acidic Ga–P hydrolysis (cluster: Ga(OH)₂(H₂O)-PH₂, model for: GaP, etchant: aq. H₃O⁺), 1 further explicit water, etchant at 1 mol/L, hydrolysis by ωB97M-V/SMD//B3LYP-D4 (remark: this method missed its lab check; includes the metal's uptake of water; the metal may hold too few waters; with so few waters the separated reactants lie too high, so the etchant seems too reactive) => ΔEel(separated reactants → product complex) -71.8 kJ mol⁻¹
aqueous cleavage of the Si-O bond of Si(OH)3-OH by water (helped by H2PO4⁻), 3 further explicit waters, etchant at 1 mol/L, associative path by ωB97M-V/SMD//B3LYP-D4 (remark: this method missed its lab check) => ΔEel(separated reactants → product complex) -51.1 kJ mol⁻¹
the aqueous cleavage of the Mo-O bond of MoO2(OH)-OMoO2OH (a cluster model of MoO3) by HF2⁻, 1 further explicit water, etchant at 1 mol/L, a path on which the metal first binds the new group by ωB97M-V/SMD//B3LYP-D4 (remark: this method missed its lab check; includes the metal's uptake of water; the metal may hold too few waters; with so few waters the separated reactants lie too high, so the etchant seems too reactive; forms with a further bridge, which can be much lower, were left out) => ΔEel(separated reactants → product complex) -118.7 kJ mol⁻¹
the aqueous oxidation of the Si-Ge bond of SiH2(GeH3)-GeH3 (a cluster model of SiGe) by H2O2, 6 further explicit waters, etchant at 1 mol/L, multistep oxidation by ωB97M-V/SMD//B3LYP-D4 (remark: this method missed its lab check; a structure keeps a stray imaginary mode) => ΔEel(separated reactants → product complex) -448.1 kJ mol⁻¹
aqueous-phase scission of the Si-O linkage by HF with H₃O⁺ in the Si(OSiH₃)₂(CH₃)-OSiH₃ cluster representing a low-κ organosilicate dielectric, 3 further explicit waters, etchant at 1 mol/L, its parts already together, associative path by ωB97M-V/SMD//B3LYP-D4 (remark: this method missed its lab check) => ΔEel(separated reactants → product complex) -51.9 kJ mol⁻¹